First-principles data

At the r2SCAN level, a Ga atom (bonded to 6 O; to 5 O without the defect; 3.75 Å from the defect) at an O vacancy holding one H (charge -1; as H on metal; the missing O was bonded to 3 Ga; nearest metals Ga at 1.7 Å, Ga at 1.9 Å, Ga at 2.2 Å, Ga at 2.7 Å and Ga at 3.2 Å) in am-Ga$_{2}$O$_{3}$ (remark: not checked against measurements; a learned potential made the glass; metals trap two of the electrons, and in HSE06 such forms are almost never as stable as charge +1; without the cell's charged background, about 0.2 eV higher per unit of positive charge; with the core hole its sign may differ) shows a ΔE$_{B}$(Ga 1s, initial state) with respect to the pristine-film Ga average of -0.03 eV and an initial-state gallium 1s core-electron binding energy minus that of the same atom without the defect of 0.09 eV.